Formula; Space group; Case; Functional; DOS within ~0.4 eV of EF [states/eV per atom]
Sc4SiTe3; I4/mmm; Sb substituting for Si, 1 in 4; HISS; 0.350
TiTaCo₂Al₂Ni₂; Cm, #8; -; PBEsol; 0.673